Calculated properties

Crystal	System	Theory	Remark	Result
gas-phase reaction TiCl3(OMe) → TiHCl3 + HCHO	-	ωB97M-V//PBE0-D3(BJ)	not checked against measurements; the saddle lies below the separated products	ΔH^‡(298 K), single step 256.0 kJ/mol; one-step Gibbs energy of the transition state relative to the reactants at 298 K and 1 bar 256 kJ/mol; one-step Gibbs energy of the transition state relative to the reactants at 500 K and 1 bar 254 kJ/mol; one-step Gibbs energy of the transition state relative to the reactants at 700 K and 1 bar 252 kJ/mol
gas-phase reaction AlHCl2 → AlCl + HCl	-	r2SCAN-D4//PBE0-D3(BJ)	the same calculation in ωB97M-V missed its lab check on main-group barriers	ΔH‡_298 (single step) 272.3 kJ/mol
gas-phase reaction MoOF4 + Si(OH)2(OSiH3)2 → MoO(OSi(OH)(OSiH3)2)F3 + HF	second reactant: a molecular model of a geminal silanol; surface modeled: silica	PBE0-D3(BJ)//ωB97X-D3(BJ) (ωB97X-V for some structures)	not checked against measurements	activation enthalpy at 298 K relative to the separated reactants on the singlet surface 3.8 kJ/mol
gas-phase reaction MoCl4(PMe3)2 + H2 → MoHCl3(PMe3)2 + HCl	-	r2SCAN-D4//PBE0-D3(BJ)	not checked against measurements; oxidative addition wasn't searched	one-step enthalpic barrier at 298 K, measured from the isolated reactants 112.6 kJ/mol
gas-phase reaction ZrCl3(OiPr) → ZrCl3(OH) + propene	-	r2SCAN-D4//PBE0-D3(BJ)	not checked against measurements	ΔH^‡(298 K), single step 208.5 kJ/mol
gas-phase reaction GaMe3 + H2O → GaMe2(OH) + CH4	-	ωB97M-V//PBE0-D3(BJ)	not checked against measurements; the barrier from the reactants' complex may be much higher	one-step enthalpic barrier at 298 K, measured from the isolated reactants 46.9 kJ/mol; ΔG^‡ at 298 K, 1 bar for one step, referenced to isolated reactants 91 kJ/mol; ΔG^‡ at 500 K, 1 bar for one step, referenced to isolated reactants 120 kJ/mol; ΔG^‡ at 700 K, 1 bar for one step, referenced to isolated reactants 148 kJ/mol
gas-phase reaction vtms → Si(CH2)(CH3)(CHCH2) + CH4	vtms: vinyltrimethylsilane, SiC5H12	PBE0-D3(BJ)	the same calculation in ωB97M-V missed its lab check on main-group barriers	ΔH‡_298 (single step) 355.6 kJ/mol; entropy change on activation at 298 K and 1 bar, one step 6 J/(mol K)
gas-phase reaction ZrI4 + H2O → ZrI3(OH) + HI	-	r2SCAN-D4//PBE0-D3(BJ)	not checked against measurements; the barrier from the reactants' complex may be much higher	one-step enthalpic barrier at 298 K, measured from the isolated reactants 15.6 kJ/mol
the gas-phase reaction TiCl4 + HF → TiFCl3 + HCl	-	PBE0-D3(BJ)	not checked against measurements; the barrier from the reactants' complex may be much higher	one-step enthalpic barrier at 298 K, measured from the isolated reactants 28.7 kJ/mol; entropy of the transition state relative to the separated reactants at 298 K and 1 bar, single step -128 J/(mol K)
gas-phase abstraction Ir(acac)(cod) + H → Ir(cyclo[CH2CH2CHCHCH2CHCHCH])(acac) + H2	acac: acetylacetonate, cod: 1,5-cyclooctadiene	r2SCAN-D4//ωB97X-D3(BJ)	the same calculation in ωB97M-V missed its lab check on activation energies	activation enthalpy at 298 K relative to the separated reactants on the doublet surface -15.1 kJ/mol
gas-phase reaction GeCl₄ + CH₃OH → GeCl₃OCH₃ + HCl	-	CCSD(T)//ωB97X-D3(BJ)	the same calculation in ωB97M-V missed its lab check on activation energies; its basis overbinds saddles with such heavy atoms, so the barrier is probably too low	activation enthalpy at 298 K relative to the separated reactants on the singlet surface 70.3 kJ/mol
gas-phase reaction InEt2(hmds) + H2O → InEt2(OH) + SiMe3(NHSiMe3)	hmds: bis(trimethylsilyl)amido	ωB97M(2)//PBE0-D3(BJ)	not checked against measurements; the saddle lies below the separated products; the reactants first form a complex; the barrier from the reactants' complex may be much higher	one-step enthalpic barrier at 298 K, measured from the isolated reactants -22.8 kJ/mol
the gas-phase reaction SbH2(OEt) → SbH + EtOH	-	ωB97M(2)//PBE0-D3(BJ)	not checked against measurements; the products need a change of spin	ΔH^‡(298 K), single step 195.3 kJ/mol
gas-phase reaction TaI5 + HF → TaFI4 + HI	-	PBE0-D3(BJ)	not checked against measurements; the barrier from the reactants' complex may be much higher	one-step enthalpic barrier at 298 K, measured from the isolated reactants 6.6 kJ/mol; entropy of the transition state relative to the separated reactants at 298 K and 1 bar, single step -139 J/(mol K)
gas-phase reaction B(OMe)3 + NH3 → B(NH2)(OMe)2 + MeOH	-	PBE0-D3(BJ)	not checked against measurements; the barrier from the reactants' complex may be much higher	one-step enthalpic barrier at 298 K, measured from the isolated reactants 92.9 kJ/mol; entropy of the transition state relative to the separated reactants at 298 K and 1 bar, single step -153 J/(mol K)
gas-phase oxidative addition of H₂O to IrH(CO)₃ to form IrH₂(OH)(CO)₃	-	PBE0-D3(BJ)//ωB97X-D3(BJ)	the same calculation in ωB97M-V missed its lab check on activation energies	activation enthalpy at 298 K relative to the separated reactants on the singlet surface 134.4 kJ/mol
gas-phase reaction MoCl5 + Si(NH2)(OSiH3)3 → Mo(NHSi(OSiH3)3)Cl4 + HCl	second reactant: a molecular model of an amino group on oxide; surface modeled: silicon oxynitride	r2SCAN-D4//ωB97X-D3(BJ)	not checked against measurements	activation enthalpy at 298 K relative to the separated reactants on the doublet surface 2.5 kJ/mol
the gas-phase ligand exchange SiF4 + Zn(C2H5)2 → SiF3CH2CH3 + Zn(C2H5)F	-	PW6B95-D3(BJ)//ωB97X-D3(BJ)	not checked against measurements	activation enthalpy at 298 K relative to the separated reactants on the singlet surface 68.6 kJ/mol
gas-phase reaction Bi(OEt)3 → Bi(OH)(OEt)2 + C2H4	-	ωB97M(2)//PBE0-D3(BJ)	not checked against measurements	ΔH^‡(298 K), single step 251.3 kJ/mol
gas-phase reaction Zr(MeCp)(OiPr)3 → Zr(MeCp)(OH)(OiPr)2 + propene	-	r2SCAN-D4//PBE0-D3(BJ)	not checked against measurements	ΔH^‡(298 K), single step 240.4 kJ/mol
gas-phase oxidative addition WCp2 + SiH4 → WH(SiH3)Cp2	-	PBE0-D3(BJ)//ωB97X-D3(BJ)	the same calculation in ωB97M-V missed its lab check on activation energies; spin-contaminated; strong spin-orbit coupling is left out	activation enthalpy at 298 K relative to the separated reactants on the singlet surface 22.6 kJ/mol
the gas-phase protolysis RuCp2 + HI → RuCpI + CpH	-	ωB97M-V//ωB97X-D3(BJ)	this method missed its lab check on activation energies; the saddle lies below the separated products	activation enthalpy at 298 K relative to the separated reactants on the singlet surface 125.3 kJ/mol
the gas-phase insertion GeCl4 + SiCl2 → GeCl3SiCl3	-	ωB97M-V//ωB97X-D3(BJ)	this method missed its lab check on activation energies	activation enthalpy at 298 K relative to the separated reactants on the singlet surface 38.1 kJ/mol
the gas-phase reaction InH2(SiMe3) → InH + SiHMe3	-	r2SCAN-D4//PBE0-D3(BJ)	not checked against measurements	ΔH^‡(298 K), single step 112.6 kJ/mol